Simulation summary

- In2Ga2P2SbAs (space group Cm): PET-MAD-S 1.6 (machine-learned potential) V/N 26 Å³ per atom